When neutral Li at an interstitial site in Al$_{4}$ZnMnTe$_{8}$ (P1) (28-atom cell, from the pure elements) is calculated with DFT (PBEsol), the formation energy is -0.70 eV.

When a neutral Hf monovacancy in TiHfSi$_{2}$ (Pmn2$_{1}$) (32-atom cell, from the pure elements) is calculated with r2SCAN meta-GGA (remark: doubtful: it includes the strain energy of another functional's geometry), the formation energy is 3.73 eV.

We ran r2SCAN+rVV10 on the neutral Ti self-interstitial in Ti$_{3}$ZrO$_{8}$ (Pm) (24-atom cell, from the pure elements) (remark: doubtful: it includes the strain energy of another functional's geometry) and found that its formation energy is 0.26 eV.

We ran PBEsol+D3(BJ) on a neutral Se monovacancy in Sb$_{2}$SSeI$_{2}$ (P2$_{1}$/m) (24-atom cell, from the pure elements) (remark: doubtful: it includes the strain energy of another functional's geometry) and found that its formation energy is 1.61 eV.

We ran r2SCAN meta-GGA on neutral Se on the S site (site 3 of 4) in Sn$_{4}$S$_{5}$TeSe$_{2}$ (Cm) (24-atom cell, from the pure elements) and found that its formation energy is 0.19 eV.

We ran DFT (PBEsol) on a neutral Pb monovacancy (site 2 of 3) in Sn$_{2}$Pb$_{3}$S$_{3}$Se$_{2}$ (Cm) (30-atom cell, from the pure elements) and found that its formation energy is 1.60 eV.

When neutral Li at an interstitial site in AgP$_{2}$ (P2$_{1}$/c) (24-atom cell, from the pure elements) is calculated with PET-OMat-S (machine-learned potential), the formation energy is -0.04 eV.

When a neutral Ge monovacancy (next to 4 Ge) in SnGe$_{3}$ (P6$_{3}$mc) (32-atom cell, Sn-rich) is calculated with DFT (PBE) (remark: doubtful: it includes the strain energy of another functional's geometry), the formation energy is 0.77 eV.